DFT results

crystal, space group, method, result
Co1 K1 O8 S2, #12, r²SCAN+U, first-neighbor distance r(S–O) 1.45 Å; first-neighbor distance r(Co–O) 1.97 Å; first-neighbor distance r(K–O) 2.82 Å
Ca2 O12 Rb2 S3, #198, r²SCAN+SOC, VB spin splitting 4 meV; spin splitting of the conduction band 0.00 meV